DFT results

Calculations on Mg<sub>3</sub>NF<sub>3</sub> (No. 221) with r2SCAN yield a compression modulus of 120 GPa. With r2SCAN+rVV10, we obtain for 1T-NbTe<sub>2</sub> an E<sub>f</sub> of -0.5 eV/atom. Calculations on LuZnSn (No. 194) with r2SCAN yield a compression modulus of 73 GPa. With Boltzmann equation in r2SCAN, we obtain for HgGaSbTe (R3m) a Wigner coherence term as a fraction of the total lattice thermal conductivity at room temperature (r2SCAN, Boltzmann transport) of 3.54 % and an average phonon linewidth-to-frequency ratio at room temperature from the Boltzmann transport equation with r2SCAN of 3.87 %. Calculations on Cu<sub>8</sub>In (No. 139) with r2SCAN yield an E<sub>f</sub> of 0.0 eV/atom. Calculations on Pd<sub>4</sub>Se (No. 114) with r2SCAN yield an E<sub>f</sub> of -0.2 eV/atom. With r2SCAN+U, we obtain for Pt4V2O9 (C2/c) a V/N of 12 Å^3/atom. With r2SCAN, we obtain for the (11-21) surface plane of beta-Nb<sub>2</sub>C (No. 162) a vacuum work function of 4.3 eV. Calculations on La<sub>3</sub>SbSe<sub>2</sub> (No. 12) with r2SCAN yield an optical transmission window width above the lowest-energy plasmon of 0.00 eV, a width of the photon-energy interval showing hyperbolic behaviour of 0.00 eV, a chroma of 6, a L* value of 58, an a* value of -6 and a b* of 1. Calculations on Hf3PtN (Cmcm) with Boltzmann equation in r2SCAN yield a Wigner coherence term as a fraction of the total lattice thermal conductivity at room temperature (r2SCAN, Boltzmann transport) of 1.82 % and an average phonon linewidth-to-frequency ratio at room temperature from the Boltzmann transport equation with r2SCAN of 0.77 %. With Boltzmann equation in r2SCAN, we obtain for Gd<sub>5</sub>Y<sub>3</sub>O<sub>12</sub> (No. 24) (remark: without scattering by spins) a lattice thermal conductivity anisotropy ratio κ<sub>max</sub>/κ<sub>min</sub> at room temperature (BTE, r2SCAN) of 1.04, a lowest directional κ<sub>L</sub> at room temperature (r2SCAN, phonon BTE) of 9.54 W m-1 K-1 and an avg. lattice thermal conductivity (LTC) at room temperature with the r2SCAN meta-GGA of 9.8 W m-1 K-1. With r2SCAN+D4, we obtain for ScSbTe<sub>3</sub> (No. 62) an E<sub>f</sub> of -0.8 eV/atom. Calculations on CuGaTeS (Cc) with HSEsol (remark: without LO-TO splitting) yield a highest-frequency Γ mode without LO–TO splitting of 341 cm⁻¹. Calculations on Zr<sub>4</sub>In<sub>2</sub>N (No. 141) with r2SCAN yield an E<sub>f</sub> of -0.8 eV/atom. With r2SCAN, for the best-conducting or the mean polarisation, we obtain for SrIrIn5 (P4/mmm) (remark: above a zero of ε1 at 0.89 eV that is too damped to count) a lowest plasmon excitation energy (polarization-averaged or polarized along the best-conducting direction) of 11.76 eV. Calculations on Rb<sub>3</sub>Nb(O<sub>2</sub>)<sub>4</sub> (No. 121) (gap: HSE06, wavelength: 589, thickness: 500) with r2SCAN with independent particles and HSE06's gap, at long wavelengths yield an independent-particle refractive index in the long-wavelength limit of 1.691 and a long-wavelength birefringence in the independent-particle approximation of 0.070.